Simulation summary

Task: estimate the HSE06 result for a C dangling bond (backed by three C, a C on a Si site of the top layer) near the interface of SiO2 on the polar faces of 4H-SiC (model 4) (0.9 Å into the 4H-SiC from interface 1, the Si face, (0001), of 4H-SiC against SiO2, total charge +1, reaction: C-H + H on an anion → bare C + H2) (remark: one path at one site in one model; the reactants have a lower arrangement; this method missed its lab check).
Answer: forward barrier 2.03 eV and reaction energy (final less initial state) 1.07 eV